According to r2SCAN, half-Heusler niobium iron antimonide (+6.75% shear, axes [001] and [110]) (remark: without LO-TO splitting) has a highest phonon wavenumber at q = 0 (without LO–TO splitting) of 283 cm^-1.